First-principles data

[PBEsol on rescaled r2SCAN geometries] Hf [P63/mmc], F_i, 1 bar F2 atmosphere, in the absence of compound formation (remark: not checked against measurements; beyond the dilute limit, so only a formal value): log10 of the fluorine solubility (atoms per host atom) at 100 °C = 42.4, log10 of the fluorine solubility (atoms per host atom) at 400 °C = 21.7, log10 of the fluorine solubility (atoms per host atom) at 800 °C = 12.2
[r2SCAN meta-GGA] Re [P63/mmc], F bound to a monovacancy, equilibrium vacancies, 1 bar F2, compound formation excluded (remark: not checked against measurements): log10 of the fluorine solubility (atoms per host atom) at 100 °C = -24.0, log10 of the fluorine solubility (atoms per host atom) at 400 °C = -15.1, log10 of the fluorine solubility (atoms per host atom) at 800 °C = -10.9
[r2SCAN meta-GGA] Nb [Im-3m], F_i, 1 bar F2 atmosphere, in the absence of compound formation (remark: not checked against measurements; beyond the dilute limit, so only a formal value): log10 of the fluorine solubility (atoms per host atom) at 100 °C = 27.7, log10 of the fluorine solubility (atoms per host atom) at 400 °C = 13.8, log10 of the fluorine solubility (atoms per host atom) at 800 °C = 7.4